Computed values

Within HISS, a substitutional Li impurity at the Al site (Li_Al) in 2H-AlN (total magnetic moment 3 μB for q = +1 and 2 μB for q = 0, metastable configuration at q = 0) (remark: the spin is unsure; this method missed its lab check) is found to have a (+/0) charge transition level above the VBM of 0.96 eV and a donor ionization energy (+/0) of 5.66 eV. Within HSE06, the vacancy–N complex (V_O–N_O) in C-type Sc2O3 (lowest formation energy configuration for each q) (remark: its two charges lie on unlike sites or axes; not checked against measurements) is found to have a (+/0) charge transition level above the VBM of 3.87 eV, a pressure dependence of the (+1/0) level above EV, d(ET − EV)/dP of -7 meV/GPa and a pressure coefficient of the energy separation from the (+1/0) level up to the CBM of 15 meV/GPa. Within DD-RSH-CAM, a C interstitial (C_i) in orthorhombic YF3 (remark: a lower state may be missing; the host's gap may be too wide; this method missed its lab check) is found to have a (4+/2+) charge transition level above the VBM of 5.77 eV and a (4+/2+) charge transition level below the CBM of 7.75 eV. A substitutional C impurity at the N site (C_N) in sinoite (Si2N2O) (N↑ − N↓ equivalent to 1 μB at q = 0 and 0 μB at q = -1) was studied in r2SCAN (remark: this method missed its lab check), where its acceptor ionization energy (0/−) equals 2.06 eV and its (0/−) charge transition level below the CBM equals 3.56 eV. Within DD-r²SCAN, the vacancy–Ge complex (V_O–Ge_Al) in corundum (Al2O3) (N↑ − N↓ equivalent to 0 μB at q = -1 and 1 μB at q = -2) is found to have a (−/2−) charge transition level above the VBM of 7.38 eV and a (−/2−) charge transition level below the CBM of 2.76 eV. Within r²SCAN with HSE06 band edges, interstitial Co in luzonite Ga3AlAs4 (P-43m) (an ordered alloy) (remark: a lower state may be missing; less sure for a partly filled d or f shell; a charge may not be stable) is found to have a (+/0) charge transition level above the VBM of 1.57 eV, a donor ionization energy (+/0) of 0.10 eV, an acceptor ionization energy (0/−) of 1.63 eV and a (0/−) charge transition level below the CBM of 0.04 eV. Within DD-RSH-CAM, a substitutional K impurity at the Ba site (K_Ba) in rhombohedral BaTiO3 (remark: this method missed its lab check) is found to have a (+/−) charge transition level above the VBM of 1.36 eV and a (+/−) charge transition level below the CBM of 3.83 eV. Within G0W0 from r²SCAN + r²SCAN relaxation energies, interstitial P in zinc-blende ZnS (F-43m) (remark: a lower state may be missing; a charge may not be stable; the host's gap may be too narrow; not converged with the cell's size; not checked against measurements) is found to have a (2+/+) charge transition level above the VBM of 0.83 eV.